Computed values

At the r2SCAN level, diffusion of the pair of substitutional Al and a vacancy on Ti sites along the (131) twin boundary in C54 TiSi2 (axis convention a < b < c (shortest to longest)) (remark: not checked against measurements; a path might leave an antisite behind; a lower path may exist) shows a migration barrier (along [10-1]) of 3.85 eV, a migration barrier (in the plane, perpendicular to [10-1]) of 4.39 eV, a migration barrier in the easiest direction minus the bulk's of -0.02 eV and a migration barrier in the easiest direction minus the bulk's, plus the segregation energy of -1.70 eV.

According to optB86b-vdW on r2SCAN geometries, Al vacancy hopping in aluminium in No. 225 (native-atom diffusion, not impurity diffusion) (remark: not checked against measurements) has a migration barrier (in all three dimensions) of 0.57 eV.

According to r2SCAN, Ir migration by the vacancy mechanism in Ni2Si in Pnma (on Ni's site, paired with a vacancy of Ni, axes b < a < c) (remark: not checked against measurements; activation energies built on it missed their lab check) has a migration barrier (along [010]) of 1.50 eV, a upper bound on the migration barrier (within the (100) plane) of 2.16 eV, a upper bound on the migration barrier (in all three dimensions) of 2.37 eV and a top of the highest hop in which the guest moves (above the lowest guest-vacancy pair) of 1.50 eV.

At the PBEsol level, diffusion of the pair of substitutional Ta and a vacancy on Si sites along the (211) twin boundary in C11b MoSi2 (remark: not checked against measurements) shows a migration barrier (along [1-20]) of 3.44 eV, a migration barrier (along [21-5]) of 3.80 eV and a migration barrier in the easiest direction minus the bulk's of 2.20 eV.

At the r2SCAN level, Y migration by the vacancy mechanism in TaN in P-62m (on Ta's site, paired with a vacancy of Ta) (remark: not checked against measurements; activation energies built on it missed their lab check) shows a migration barrier (within the (001) plane) of 3.58 eV, a upper bound on the migration barrier (in all three dimensions) of 4.08 eV and a top of the highest hop in which the guest moves (above the lowest guest-vacancy pair) of 1.82 eV.

According to PBEsol on r2SCAN geometries, vacancy-assisted Y migration in dititanium nitride in No. 136 (on the Ti sublattice, in a pair with one Ti vacancy) (remark: not checked against measurements; activation energies built on it missed their lab check) has a migration barrier (along [001]) of 2.42 eV, a upper bound on the migration barrier (in all three dimensions) of 2.56 eV and a top of the highest hop in which the guest moves (above the lowest guest-vacancy pair) of 0.97 eV.

At the PBEsol on r2SCAN geometries level, Zn diffusing interstitially in Nb4N3 in No. 139 (remark: not checked against measurements; a lower path may be missing) shows a migration barrier (within the (001) plane) of 3.85 eV, a upper bound on the migration barrier (in all three dimensions) of 4.61 eV and a solution energy at the highest saddle (against bulk Zn) of 7.30 eV.

According to PBEsol on r2SCAN geometries, Ir diffusing interstitially in tantalum heminitride in No. 162 (remark: not checked against measurements; a lower, disordered structure isn't counted) has a migration barrier (within the (001) plane) of 1.03 eV, a migration barrier (in all three dimensions) of 2.03 eV and a solution energy at the highest saddle (against bulk Ir) of 7.71 eV.

According to r2SCAN, vacancy-assisted Sb migration in elemental rhodium in No. 225 (on the Rh sublattice, in a pair with one Rh vacancy) (remark: not checked against measurements) has a migration barrier (in all three dimensions) of 1.97 eV, a top of the highest hop in which the guest moves (above the lowest guest-vacancy pair) of 0.91 eV and a solute-vacancy binding energy (positive if they attract) of 0.43 eV.

According to PBEsol on r2SCAN geometries, vacancy-assisted Na migration in RuTi in No. 221 (on the Ti sublattice, in a pair with one Ti vacancy) (remark: not checked against measurements; an upper bound; activation energies built on it missed their lab check) has a migration barrier (in all three dimensions) of 2.56 eV and a top of the highest hop in which the guest moves (above the lowest guest-vacancy pair) of 1.44 eV.

At the optB86b-vdW on r2SCAN geometries level, vacancy-assisted In migration in niobium(III) nitride in No. 187 (on the Nb sublattice, in a pair with one Nb vacancy) (remark: not checked against measurements; activation energies built on it missed their lab check) shows a migration barrier (within the (001) plane) of 3.08 eV, a upper bound on the migration barrier (in all three dimensions) of 3.34 eV and a top of the highest hop in which the guest moves (above the lowest guest-vacancy pair) of 1.35 eV.

According to r2SCAN, Fe diffusing interstitially in Ta4N3 in No. 139 (vacancy-ordered rock-salt structure) (remark: not checked against measurements; the ideal crystal is unstable in this method) has a migration barrier (in all three dimensions) of 3.11 eV and a solution energy at the highest saddle (against bulk Fe) of 7.26 eV.

At the r2SCAN level, diffusion of the pair of substitutional As and a vacancy on Si sites along the Σ5 (310)[001] symmetric tilt grain boundary in fluorite NiSi2 (remark: not checked against measurements; a lower path may exist) shows a migration barrier (along [001]) of 1.78 eV, a migration barrier (along [1-30]) of 2.04 eV, a migration barrier in the easiest direction minus the bulk's of 0.30 eV and a migration barrier in the easiest direction minus the bulk's, plus the segregation energy of -0.17 eV.

At the optB86b-vdW on r2SCAN geometries level, vacancy-assisted Bi migration in tantalum diboride in No. 191 (on the Ta sublattice, in a pair with one Ta vacancy) (remark: not checked against measurements; activation energies built on it missed their lab check) shows a migration barrier (within the (001) plane) of 5.80 eV, a upper bound on the migration barrier (in all three dimensions) of 7.44 eV and a top of the highest hop in which the guest moves (above the lowest guest-vacancy pair) of 2.20 eV.

According to r2SCAN, diffusion of the pair of substitutional Ag and a vacancy on Al sites along the Σ3 (112)[1-10] symmetric tilt grain boundary in L12 Al3Sc (remark: not checked against measurements) has a migration barrier (along [1-10]) of 1.19 eV, a migration barrier (along [11-1]) of 1.09 eV, a migration barrier in the easiest direction minus the bulk's of -0.01 eV and a migration barrier in the easiest direction minus the bulk's, plus the segregation energy of -0.35 eV.

At the RPBE on r2SCAN geometries level, vacancy-assisted W migration in OsAl in No. 221 (on the Al sublattice, in a pair with one Al vacancy) (remark: not checked against measurements; activation energies built on it missed their lab check) shows a migration barrier (in all three dimensions) of 5.13 eV and a top of the highest hop in which the guest moves (above the lowest guest-vacancy pair) of 5.13 eV.

At the r2SCAN level, C-vacancy-assisted migration of C-site Te in carbon in No. 227 (path: the lowest for long-range travel, charge 0) (remark: depends on the cell's size) shows a migration barrier of 10.71 eV.

At the PBEsol level, diffusion of the pair of substitutional Cu and a vacancy on Rh sites in bulk CsCl-type RhAl (remark: not checked against measurements) shows a migration barrier of 3.48 eV.

According to r2SCAN, Ag diffusing interstitially in Ta5N6 in No. 193 (remark: not checked against measurements; the ideal crystal is unstable in this method; a lower path may be missing; may be a little too low, as the path may rely on the cell's periodic images) has a migration barrier (within the (001) plane) of 3.94 eV, a upper bound on the migration barrier (in all three dimensions) of 6.65 eV and a solution energy at the highest saddle (against bulk Ag) of 8.48 eV.

At the PBEsol level, diffusion of the pair of substitutional Zr and a vacancy on Ru sites along the Σ3 (111)[1-10] symmetric tilt grain boundary in CsCl-type RuAl (remark: not checked against measurements; the defect's lowest form includes an antisite, and might come apart) shows a migration barrier (along [1-10]) of 3.21 eV, a migration barrier (along [11-2]) of 3.21 eV, a migration barrier in the easiest direction minus the bulk's of 0.67 eV and a migration barrier in the easiest direction minus the bulk's, plus the segregation energy of -0.88 eV.

According to r2SCAN, He migration by the interstitial mechanism in rutile GeO2 in P42/mnm (path: the lowest for long-range travel along one line, charge 0) (remark: not checked against measurements) has a migration barrier of 0.16 eV, a migration volume (positive if pressure raises the barrier) of 0.5 Å³, a slope of the migration barrier with tensile biaxial strain in the (001) plane of -20 meV/% and a slope of the migration barrier with tensile strain under uniaxial stress along [100] of -5 meV/%.

According to PBEsol on r2SCAN geometries, Pt diffusing interstitially in divanadium nitride in No. 162 (remark: not checked against measurements) has a migration barrier (within the (001) plane) of 2.51 eV, a migration barrier (in all three dimensions) of 3.24 eV and a solution energy at the highest saddle (against bulk Pt) of 7.40 eV.

At the optB86b-vdW on r2SCAN geometries level, V migration by the interstitial mechanism in TaC in Fm-3m (remark: not checked against measurements) shows a migration barrier (in all three dimensions) of 0.89 eV and a solution energy at the highest saddle (against bulk V) of 8.53 eV.

At the PBEsol level, interstitial Ni (Ni_i) in nickel monosilicide in No. 62 (remark: the same calculation in r2SCAN missed its lab check on diffusion in compounds; the path runs obliquely to this direction) shows a migration barrier (along a) of 2.05 eV and an activation energy of diffusion, formation plus migration (along a, stoichiometric crystal at 300 °C) of 3.37 eV.

According to PBEsol, diffusion of the pair of substitutional S and a vacancy on Si sites along the Σ3 (112)[1-10] symmetric tilt grain boundary in fluorite CoSi2 (remark: not checked against measurements) has a migration barrier (along [1-10]) of 1.45 eV, a migration barrier (along [11-1]) of 2.24 eV, a migration barrier in the easiest direction minus the bulk's of -0.42 eV and a migration barrier in the easiest direction minus the bulk's, plus the segregation energy of -1.35 eV.

At the r2SCAN level, O-vacancy hopping along the (210) twin boundary in monoclinic HfO2 (q = +2) (remark: this method missed its lab check; no finite-size charge correction; the two grains differ in potential) shows a migration barrier (along [001]) of 1.02 eV, a migration barrier (in the plane, perpendicular to [001]) of 1.79 eV and a migration barrier in the easiest direction minus the bulk's of 0.21 eV.

According to RPBE on r2SCAN geometries, vacancy-assisted Sn migration in titanium monosilicide in No. 62 (Si-site substitution plus Si vacancy, b < c < a cell convention) (remark: not checked against measurements; activation energies built on it missed their lab check) has a migration barrier (along [100]) of 3.34 eV, a upper bound on the migration barrier (in all three dimensions) of 3.56 eV and a top of the highest hop in which the guest moves (above the lowest guest-vacancy pair) of 2.66 eV.

At the PBEsol on r2SCAN geometries level, Pd migration by the vacancy mechanism in Nb2N in P-31m (on Nb's site, paired with a vacancy of Nb) (remark: not checked against measurements; activation energies built on it missed their lab check) shows a migration barrier (within the (001) plane) of 3.12 eV, a upper bound on the migration barrier (in all three dimensions) of 3.22 eV and a top of the highest hop in which the guest moves (above the lowest guest-vacancy pair) of 1.05 eV.